Computed values

interfacial boron interstitial in coincidence-matched Al3Sc(111)/TiN(111) with the TiN slab terminated by Ti, energetically preferred site, 0.87 nm² of interface per solute atom, 1:4 surface cells matched at 0°, mismatch strain of -3.4% and -3.4% taken up by TiN by r²SCAN (remark: an idealized interface, with no sites tried inside the TiN) → minimum B-Al distance from the solute 2.06 Å, minimum B-Ti distance from the solute 2.16 Å, minimum B-Sc distance from the solute 2.17 Å, minimum B-N distance from the solute 2.64 Å, Hirshfeld magnetic moment of the boron solute 0.00 Bohr magnetons, Voronoi atomic volume of segregated B 9.7 Å3
interstitial B at the coincidence interface of Al3Sc(111) with two sheets of graphene, most stable site, one solute atom per 0.87 nm², matched at 3:16 surface cells, rotated by 30°, graphene strained by 1.8% and 1.8% by r2SCAN+rVV10 (remark: an idealized interface, with no sites tried inside the graphene) → minimum B-Al distance from the solute 2.07 Å, minimum B-Sc distance from the solute 2.64 Å, Bader charge on the B solute atom -2.48 e, Voronoi atomic volume of segregated B 16.1 Å3
interstitial B atom at the coincidence interface formed by the Al3Sc(111) and Ti(0001) surfaces, lowest-energy site, 1 solute atom per 0.87 nm², 1:4 coincidence of surface unit cells, 0° in-plane rotation, Ti strained by -1.6% and -1.6% by r²SCAN (remark: an idealized interface, with no sites tried inside the Ti) → minimum B-Al distance from the solute 2.12 Å, minimum B-Ti distance from the solute 2.12 Å, minimum B-Sc distance from the solute 2.27 Å, Voronoi atomic volume of segregated B 10.0 Å3